First-principles data

compound & system & theory & remark & result \\
\hline
clean tungsten (110) surface & reaction Si(nBu)(OH)3 → Si(nBu)(OH)2* + OH* (Si(nBu)(OH)3 = butyltrihydroxysilane), 1.13 nm² of surface per supercell & RPBE//r2SCAN+rVV10 & not checked against measurements & reaction energy (from the separated reactants to the adsorbed products, with the surface annealed) -0.61 eV \\
c-[CCCH$_{2}$CH$_{2}$CCCH$_{2}$CH]* + O* → c-[CCCH$_{2}$CHCCCHCH$_{2}$]* + OH* on Ir(211) & - & RPBE//rev-vdW-DF2 & not checked against measurements & reaction energy (each species adsorbed separately) 0.18 eV \\
clean molybdenum (110) surface & reaction Mo(C6H6)2 → C12H11Mo* + H* (by C-H scission) at a full inhibitor layer of acetic acid (bound by AcOH → C2H3O* + O* + ½ H2; 3.9 per nm²), 1.54 nm² of surface per supercell & optB88-vdW//r2SCAN+rVV10 & not checked against measurements; a structure isn't fully relaxed & reaction energy (from the separated reactants to the adsorbed products) 0.57 eV \\
the reaction dmpd* + O* → CH3C(CH2)CC(CH2)CH3* + OH* on Ru(10-11) & dmpd: 2,4-dimethylpentadienyl & RPBE//rev-vdW-DF2 & not checked against measurements & reaction energy (each species adsorbed separately) 0.18 eV \\